DFT results

Task: estimate the PBE0 result for Ag2La2Si3O10 (I4/mmm).
Answer: theoretical band gap 3.28 eV

Task: estimate the GGA-PBEsol result for Sr2RuSnO6 (P4/mmm) (remark: doubtful).
Answer: largest spin moment on one atom 0.406 μB